Calculated properties

r²SCAN gives Sn5Ba4Ge2 [P2/m] a V/N of 34.1 A^3/atom.